{"formula": "α-PbO2-type TiO2 with 4 Ga and 4 Ta both substituting for Ti per 8 formula units", "case": "most stable configuration found, fully relaxed cell", "xc": "LDA", "remark": "the same calculation in r2SCAN+rVV10 missed its lab check; these methods wrongly put other TiO2 phases below rutile; the α-PbO2-type cell's phonons weren't tested", "total energy with respect to the rutile phase [meV per formula unit]": -119.2}
{"formula": "α-PbO2-type TiO2 with 4 Al for Ti and 2 O vacancies in 16 formula units", "case": "most stable configuration found, fully relaxed cell", "xc": "r2SCAN+rVV10", "remark": "this method missed its lab check; these methods wrongly put other TiO2 phases below rutile; the α-PbO2-type cell's phonons weren't tested", "total energy with respect to the rutile phase [meV per formula unit]": 33.7}
{"formula": "α-PbO2 phase of TiO2 with 2 In substituting for Ti and 2 F for O per 8-formula-unit cell", "case": "most stable configuration found, fully relaxed cell", "xc": "HSE06 on r2SCAN+rVV10 geometries", "remark": "the same calculation in r2SCAN+rVV10 missed its lab check; these methods wrongly put other TiO2 phases below rutile; the α-PbO2-type cell's phonons weren't tested", "total energy with respect to the rutile phase [meV per formula unit]": -19.0}
{"formula": "α-PbO2-type TiO2 with 3 Si for Ti in 8 formula units", "case": "one quasi-random cell, stress-free", "xc": "PBEsol", "remark": "the same calculation in r2SCAN+rVV10 missed its lab check; these methods wrongly put other TiO2 phases below rutile; the α-PbO2-type cell's phonons weren't tested", "total energy with respect to the rutile phase [meV per formula unit]": 28.5}
{"formula": "brookite-type TiO2 in which zirconium replaces 3 of the titanium atoms in 8 formula units", "case": "single SQS, relaxed to zero stress", "xc": "LDA", "remark": "the same calculation in r2SCAN+rVV10 missed its lab check; the brookite cell is partly reconstructed; these methods wrongly put other TiO2 phases below rutile; the brookite cell's phonons weren't tested", "total energy with respect to the rutile phase [meV per formula unit]": -61.9}